Computed values

Q: What does r²SCAN+rVV10//rev-vdW-DF2 give for COOH adsorbed on a (10-15) ruthenium surface already carrying 1.8 acetylacetonate groups per square nanometer (1.69 nm² cell, acac: acetylacetonate) (remark: the same calculation in rev-vdW-DF2 missed its lab check on clean surfaces; the clean surface's cell may differ in width)?
A: The coverage-induced change in adsorption energy from the clean surface (positive if weaker) is -0.49 eV.